First-principles data

rVV10 run on ordered Hf₀.₂₅Zr₀.₇₅I₂ (R3m, No. 160) finished: elastic constant C13 = 13.21 GPa, elastic constant C33 = 41.66 GPa, elastic constant C44 = 9.26 GPa, Poisson's ratio (Hill average) = 0.255
OFR2 run on Y3TiO (Pm-3m) (remark: doubtful) finished: formation energy = -1.15 eV/atom